Simulation summary

| compound | space group | system | method | remark | result |
|---|---|---|---|---|---|
| monoclinic HfO2 | P21/c | interstitial B, charge -2, spin 1/2, about C1 symmetry, nucleus: O with 1 B at 1.48 Å and 3 Hf at 2.08 to 2.24 Å, 1.48 Å from the atom with the most spin | r2SCAN on HSE06 geometries | this charge is never the stable one | nuclear quadrupole coupling constant of ¹⁷O -1.94 MHz; N↑ − N↓ in the atom's Voronoi cell 0.086 electrons |
| α-quartz silica | P3221, no. 154 | pair made of a B atom occupying a Si lattice site and H in an interstitial position (B_Si–H_i), charge -1, spin 1/2, about C1 symmetry, nucleus: O with 2 Si at 1.60 to 1.63 Å, 2.35 Å from the atom with the most spin | r2SCAN on HSE06 geometries | this charge is never the stable one | nuclear quadrupole coupling constant of ¹⁷O -5.46 MHz; N↑ − N↓ in the atom's Voronoi cell 0.025 electrons |
| IGZO | P2/m, no. 10 | Ag atom occupying a Ga lattice site (Ag_Ga), Ga and Zn ordered in rows, charge -1, spin 1/2, about Cs symmetry, nucleus: O with 2 Zn at 1.91 Å, 1 Ga at 1.96 Å and 1 Ag at 2.23 Å, 2.23 Å from the atom with the most spin | r2SCAN on HSE06 geometries | - | nuclear quadrupole coupling constant of ¹⁷O 0.36 MHz; N↑ − N↓ in the atom's Voronoi cell 0.072 electrons |
| alpha-Al2O3 | R-3c | Ge on Al's site next to interstitial H, charge +1, spin 1/2, about C1 symmetry, nucleus: O with 3 Al at 1.85 to 1.99 Å and 1 Ge at 1.93 Å, 1.93 Å from the atom with the most spin | DD-PBE0 on HSE06 geometries | this charge is never the stable one; the sign means little, as η is near 1 | nuclear quadrupole coupling constant of ¹⁷O -2.70 MHz |